{"formula": "gaseous AlCl2(NMe3)", "case": "name: dichloro(trimethylamine)aluminium", "xc": "PBE0-D3(BJ)//ωB97X-D3(BJ)", "remark": "not checked against measurements", "vertical ionization potential [eV]": 7.06, "adiabatic ionisation energy [eV]": 5.87, "E(neutral) − E(anion) with both at the neutral equilibrium geometry [eV]": 0.43, "AEA [eV]": 1.17, "vertical photodetachment energy of the anion [eV]": 2.16}
{"formula": "non-crystalline In–Ga–Zn oxide with [In]:[Ga]:[Zn] = 1:2:1", "case": "O atom (bonded to 1 In, 1 Ga and 1 Zn at 1.84 to 2.07 Å), defect-free, melt-quenched sample 2", "xc": "HSE06 on r2SCAN geometries", "remark": "such values missed their lab check; a learned potential made the glass", "oxygen-17 quadrupolar coupling C_Q [MHz]": 4.97}
{"formula": "hexagonal GaN", "case": "Mn incorporated on the Ga sublattice, charge -1, spin 5/2, about C3v symmetry, nucleus: N with 3 Ga at 1.90 to 1.91 Å and 1 Mn at 2.07 Å, 2.07 Å from the atom with the most spin, mean of 3 alike", "xc": "r2SCAN on HSE06 geometries", "remark": "in a test radical the isotropic part was over 25% off the all-electron value", "a_iso(¹⁴N) [MHz]": 2.11, "¹⁴N anisotropic hyperfine constant b (A∥ = a + 2b) [MHz]": 0.36}
{"formula": "vitreous Ga₂O₃", "case": "one H2 molecule, at the migration bottleneck of one glass model, inside a ring with 4 Ga and 4 O members, centred 1.98 Å from the nearest atom before gas insertion, tightest contact 1.89 Å from guest H to host O", "xc": "PBE0-D3(BJ) on r2SCAN+rVV10 geometries", "remark": "not checked against measurements; a learned potential made the glass; for the intact gas, which may also react with the glass; a lower site may be missing", "migration barrier from the lowest-energy site to the highest saddle point on the most favorable path through the glass [eV]": 1.21}
{"formula": "amorphous SiO₂ surface bearing 4.1 OH groups per nm²", "case": "reaction [C2H3O2]* + Mo(cht)(CO)3 → [C2H3O2]Mo(cht)(CO)2* + CO (Mo(cht)(CO)3 = tricarbonyl(cycloheptatriene)molybdenum) at a full inhibitor layer of acetic acid (bound by AcOH + OH* → C2H3O2* + H2O; 3.4 per nm²), 1.45 nm² surface unit cell", "xc": "ωB97M-V//r2SCAN+rVV10", "remark": "not checked against measurements; an unconfirmed saddle; one patch of a glass that a learned potential made; the slab has a lower form", "saddle-point energy relative to the isolated reactants [eV]": 0.74, "barrier height measured from the adsorbed state [eV]": 1.55}
{"formula": "the gas-phase ligand exchange MoO2F2 + SiH3N(CH3)2 → MoO2(N(CH3)2)F + SiH3F", "xc": "transition-state theory with Eckart tunneling on r2SCAN-D4//ωB97X-D3(BJ)", "remark": "not checked against measurements; overstated, as the saddle lies below the reactants", "log10 rate constant (cm3 molecule-1 s-1, 100 °C, high-P limit)": -12.4, "log10 rate constant (cm3 molecule-1 s-1, 200 °C, high-P limit)": -13.2, "log10 rate constant (cm3 molecule-1 s-1, 300 °C, high-P limit)": -13.6, "log10 rate constant (cm3 molecule-1 s-1, 400 °C, high-P limit)": -13.9}
{"formula": "polar orthorhombic (Pca21) HfO₂ with Al on 6.25% of the cation sites and compensating vacancies on 1.56% of the O sites", "case": "(001) thin film under -3% biaxial strain, one quasirandom Hf₃₀Al₂O₆₃ supercell", "xc": "r2SCAN", "remark": "not checked against measurements", "a-axis length [angstrom]": 5.086, "lattice parameter b [angstrom]": 4.860, "cell length c [angstrom]": 5.140}
{"formula": "amorphous InGaZnO₄ with 6.9 OH groups per square nanometer", "case": "reaction O-H* + O-Zr(C5H5)(NMe2)2* → (O)2Zr(C5H5)(NMe2)* + HNMe2 (later ligand exchange; following O-H* + ZrCp(NMe2)3 → O-Zr(C5H5)(NMe2)2* + HNMe2; the grafted Zr is bonded to two O of the surface), surface cell area 1.16 nm²", "xc": "r2SCAN+rVV10", "remark": "one patch of a glass that a learned potential made", "zero-point correction to the activation barrier [eV]": -0.11}
{"formula": "4H-SiC", "case": "interstitial Ag (Agᵢ) diffusion, path: the lowest for long-range travel within one plane, charge +1", "xc": "r2SCAN", "remark": "a rival form or path lies close; not checked against measurements", "Em(ΔV/V0 = -1.5%, hydrostatic strain) [eV]": 0.495, "Em(ΔV/V0 = +1.5%, hydrostatic strain) [eV]": 0.428, "migration energy at -2% biaxial strain in the (001) plane [eV]": 0.349, "migration energy at +2% biaxial strain in the (001) plane [eV]": 0.604, "Em under [100] uniaxial stress at -1% strain (most favourable orientation) [eV]": 0.415, "Em under [100] uniaxial stress at +1% strain (most favourable orientation) [eV]": 0.473}
{"formula": "ordered Hf₀.₅Zr₀.₅O₂", "sg": "Pc, #7", "case": "H interstitial defect next to W incorporated on the Hf sublattice, ordered alloy, lowest-energy configuration for each charge state", "xc": "r2SCAN", "remark": "the supercell may bias an open shell's anisotropy; not checked against measurements", "∂E^f/∂ε_biax, (001) plane, tensile ε > 0, q = -1, EF = VBM [meV/%]": 13, "strain coefficient of the formation energy for uniaxial stress along [100], tension positive, charge state q = -1, EF = VBM [meV/%]": 39}
{"formula": "non-crystalline In–Ga–Zn oxide with [In]:[Ga]:[Zn] = 3:2:1", "case": "O atom (bonded to 2 In and 2 Ga; 3.37 Å from the defect) at an O vacancy holding one H (charge -1; as H on metal; the missing O was bonded to 2 In and 1 Zn; nearest metals In at 2.0 Å, Zn at 2.3 Å, In at 2.5 Å, Ga at 2.8 Å and Ga at 3.4 Å)", "xc": "r2SCAN", "remark": "not checked against measurements; a learned potential made the glass; it may ionize in a larger cell; metals trap two of the electrons, and in HSE06 such forms are almost never as stable as charge +1; without the cell's charged background, about 0.2 eV higher per unit of positive charge; with the core hole its sign may differ", "initial-state O 1s binding energy relative to the average for oxygen in the defect-free film [eV]": 0.30, "initial-state ΔBE(O 1s) vs. the same atom without the defect [eV]": -0.04}
{"formula": "gas-phase ion-pair formation e⁻ + TiCl2(NMe2)2 → TiCl(NMe2)2⁺ + Cl⁻ + e⁻", "xc": "ωB97M-V//ωB97X-D3(BJ)", "remark": "not checked against measurements", "0 K thermochemical threshold energy [eV]": 7.46}
{"formula": "porous organosilicate glass (SiCOH) with two methyl groups to three Si (modelled as Si27C18O45H54)", "case": "reaction Si-CH3 + HCl → Si-Cl + CH4 of one molecule with one Si-CH3 bond, at the bond with the lowest transition state found", "xc": "PBE0-D3(BJ) on r2SCAN+rVV10 geometries", "remark": "barely checked against measurements; the glass is a bond-switching model; probably about 0.2 eV too low, to judge by coupled cluster on molecules", "energy barrier relative to the most stable pre-reaction complex at the bond [eV]": 1.93}
{"formula": "Au2 Sr1", "sg": "Imma, #74", "case": "r2SCAN-optimized geometry with lattice parameters a < b < c", "xc": "LAK + Boltzmann transport with a constant mean free path", "remark": "the same calculation in r2SCAN missed its lab check", "nH(295 K) from the magnitude of the mean Hall coefficient [×10²² cm⁻³]": 1.87, "carrier Hall mobility normalised to a mean free path of 1 nm at 295 K [cm²/Vs]": 1.62}
{"formula": "N_O in amorphous In-Ga oxide (In:Ga = 2:1)", "case": "O site originally coordinated by Ga (1.83 Å) and two In (2.11, 2.19 Å), EF at the CBM, referenced to ½N₂ and ½O₂", "xc": "HSE06", "remark": "a learned potential made the glass; not checked against measurements, and a related check on crystals missed; one site in one model", "formation energy of the defect in the +1 charge state [eV]": 5.54, "formation energy of the defect in the -1 charge state [eV]": 4.27}
{"formula": "first transition state in the aqueous cleavage of the Si-O bond of Si(NHSiH3)2(OH)-OSiH3 (a cluster model of silicon oxynitride) by HF with H3O⁺", "case": "3 further explicit waters, etchant at 1 mol/L, its parts already together, associative path; at this point: Si-F forms and H transfer", "xc": "ωB97M-V/SMD//B3LYP-D4", "Wiberg index of the scissile Si–O bond to the leaving group": 0.74, "q_IAO(central Si) [e]": 1.85, "q_IAO(leaving O) [e]": -1.00, "WBI(Si–F, forming)": 0.08}
{"formula": "pristine Mo(110)", "case": "Cl atom (bonded to 3 Mo of the surface; one of 2 alike) of the adsorbed product of the step WCl4* → WCl3* + Cl* (earlier: WCl5 dissociates at its bond to Cl), 0.89 nm⁻² coverage", "xc": "RPBE ΔSCF on r2SCAN+rVV10 geometries", "remark": "not checked against measurements; the product may have lower forms", "Cl 2p3/2 binding energy shift relative to Cl bonded to H in gas-phase HCl (work function of the adsorbate-free surface added) [eV]": -3.62}
{"formula": "amorphous Si₃N₄ with surface densities of 4.3 NH₂ and 4.3 NH per nm²", "case": "reaction N-H* + HfCl4 → N-HfCl3* + HCl at a full inhibitor layer of CF3COOH (bound by CF3COOH + NH2* → C2O2F3* + NH3; 3.4 per nm²), less one molecule per cell,, lateral cell area 1.16 nm², under 10 Pa of gas", "xc": "transition-state theory on rev-vdW-DF2//r2SCAN+rVV10", "remark": "not checked against measurements; its edge-sharing tetrahedra may be unusually reactive; one patch of a glass that a learned potential made; the slab has a lower form; with estimated vibrations", "lg(r_net / s⁻¹) per site, competing pathways excluded, T = 150 °C": -2.1, "lg(r_net / s⁻¹) per site, competing pathways excluded, T = 250 °C": -2.0, "lg(r_net / s⁻¹) per site, competing pathways excluded, T = 350 °C": -1.9}
{"formula": "the reaction Al(CH3CH(CH2)CH3)2(CH3CH(CH3)O)* → Al(CH3CH(CH2)CH3)2* + CH3CH(CH3)O* on Al-terminated Al3Ti(110)", "xc": "rev-vdW-DF2", "remark": "this method puts whole depositions too far uphill", "reaction energy at infinite separation of the adsorbed species [eV]": 0.16}
{"formula": "Cu₂O(100) with a bridging OH density of 5.6 nm⁻², as a model of the native oxide on Cu", "case": "reaction Ru(EtCp)2 → C14H17Ru* + H* (by C-H scission, and then H2O leaves to the gas, taking the surface's OH with it; Ru(EtCp)2 = bis(ethylcyclopentadienyl)ruthenium), 1.43 nm² surface unit cell", "xc": "r2SCAN+rVV10", "remark": "not checked against measurements", "reaction energy to the adsorbed products relative to the separated reactants (annealed surface) [eV]": -1.06, "overall reaction energy, separated reactants to separated products (annealed surface) [eV]": -0.49, "E_des of the gaseous product [eV]": 0.57}
{"formula": "non-crystalline In–Ga–Zn oxide with [In]:[Ga]:[Zn] = 3:1:2", "case": "O atom (neighbours Zn at 1.83 Å (which has 3 O), In at 2.07 Å (6 O), In at 2.08 Å (5 O); 2.52 Å from the defect) at an O vacancy holding two H (charge +1; as two H on metals; the missing O was bonded to 2 In, 1 Ga and 1 Zn; nearest metals In at 2.1 Å, In at 2.1 Å, Ga at 2.3 Å, Zn at 2.8 Å and Ga at 3.3 Å)", "xc": "HSE06 on r2SCAN geometries", "remark": "a learned potential made the glass; this form is never the stable one in HSE06", "local s spin magnetization inside the PAW sphere [electrons]": 0.003, "l = 1 projected spin population in the atom's PAW augmentation sphere [electrons]": 0.123}
{"formula": "Ca-substituted Pbca Hf₀.₅Zr₀.₅O₂ (antipolar orthorhombic), Ca/(all cations) = 3.12%, compensating O vacancy site fraction = 1.56%", "case": "on a (001) polar-phase template at +1% epitaxial strain, in its own energetically favored orientation, one Zr₁₆Hf₁₅CaO₆₃ quasirandom configuration", "xc": "r2SCAN+rVV10", "remark": "not checked against measurements", "min(apc, bpc, cpc) [angstrom]": 4.988, "length of the middle pseudocubic axis [angstrom]": 5.095, "longest pseudocubic lattice parameter [angstrom]": 5.306}
{"formula": "breakdown of CH₂C(O)CHCO already adsorbed on nickel (111) into CH₂C(CH)O* and CO*", "xc": "rev-vdW-DF2", "remark": "this method missed its lab check", "transition-state energy relative to the adsorbed reactant [eV]": 0.61}
{"formula": "bare Ir(111)", "case": "surface Ir atom (bonded to 9 Ir, and to N of the adsorbate; 0.2 Å above the adsorbate-free surface's top heavy atom) beside intact adsorbed SiMe3(NMe2), coverage 0.98 per nm²", "xc": "r2SCAN on r2SCAN+rVV10 geometries", "ground-state QTAIM charge of Ir [e]": 0.08, "QTAIM charge of Ir in the presence of the core hole, including the hole's charge [e]": -0.07}